Within HSE06-D3(BJ)//r²SCAN+rVV10, the etch step *NH + HBr(g) → Br (on 1 Si) + *NH-H (HBr splitting its H-Br bond; once the site has reacted with 1 HBr) on bare β-Si3N4(0001) slab (lateral cell size: 1.50 nm²) (remark: not checked against measurements; the surface is metastable, as it has a lower form) is found to have a forward barrier from the adsorbed state of 0.07 eV, a transition-state energy relative to the separated reactants of -0.86 eV and a ΔE‡_rev of 1.26 eV.

The reaction Si2H6(g) → SiH3* + SiH3* (dissociative adsorption) at two bonded surface atoms (bare Si and bare Si) on otherwise H-covered Si(110) (1.25 nm² cell) was studied in rev-vdW-DF2//r²SCAN+rVV10 (remark: r2SCAN+rVV10 missed its lab check on barriers), where its Ea (relative to the adsorbed state) equals 0.41 eV, its transition-state energy relative to the separated reactants equals -0.04 eV, its backward reaction barrier equals 2.30 eV and its maximum uphill energy along the reaction pathway, from any state to any later one equals 0.41 eV.

Within ωB97M-V//r²SCAN+rVV10, the etch step (*Ge)2(*GeH)SiH + HCl(g) → (*Ge)2SiHCl + *GeH2 (HCl breaking the Si-Ge dimer bond) on Si0.5Ge0.5(100)-(2×1), with one H on each dimer atom (at a site where one Si atom starts bonded to H at 1.49, Ge at 2.38, Ge at 2.39, Ge at 2.44 Å, 1.22 nm² cell) (remark: r2SCAN+rVV10 missed its lab check on barriers; one random arrangement of the alloy) is found to have an activation energy Ea, referenced to the adsorbed state of 1.56 eV, a transition-state energy relative to the separated reactants of 1.40 eV, a backward reaction barrier of 2.32 eV and an effective activation energy Ea,eff (largest uphill climb from any state to a later one) of 1.56 eV.

The etch step (*O)3Si(CH3) + H2O(g) → (*O)3Si(OH) + CH4(g) (H2O replacing CH3) on amorphous SiO2 surface bearing 4.1 Si-CH3 groups per square nanometer (at the silicon atom originally bound to oxygen at 1.61, 1.64 and 1.66 Å and to carbon at 1.84 Å, with the 1.84 Å bond being cleaved, 1.45 nm² slab model) was studied in r²SCAN+rVV10 (remark: this method missed its lab check on barriers; may include the release of crowding strain; one patch of a glass that a learned potential made; one site of one small amorphous model), where its forward barrier from the adsorbed state equals 2.15 eV, its transition-state energy relative to the separated reactants equals 1.76 eV and its transition-state energy relative to the adsorbed products equals 3.13 eV.

Within r²SCAN+rVV10, the reaction OH* + EtSH → SEt* + H2O (surface group's replacement) on α-phase Al2O3(0001) surface after hydroxylation, with an areal density of bridging OH of 15.3 nm⁻² (1.37 nm² simulation cell) (remark: not checked against measurements; a lower path may exist; the product isn't quite the equation's) is found to have an Ea (relative to the adsorbed state) of 2.72 eV, a transition-state energy relative to the separated reactants of 2.19 eV, a barrier for the back reaction of the adsorbed products of 0.67 eV and a ΔE‡_overall, largest rise from any state to a subsequent one, desorption step included of 3.06 eV.